Calculated properties

When NbRu5CoAl5 (I-4m2) (at 3 GPa) is calculated with r2SCAN+rVV10, the computed band gap is 0.00 eV.
When Pt6Te5S (R32) is calculated with DFT-HSE06, the computed band gap is 0.00 eV.
When rock-salt CdO (-4.5% strain along the [001] axis, no transverse cell relaxation) is calculated with SCAN, the computed band gap is 0.00 eV. Measurements on unstrained CdO (Fm-3m) find an optical gap of 2.3 eV.
When TaSn2MnO8 (Immm) is calculated with DFT-HSE06, the computed band gap is 2.30 eV.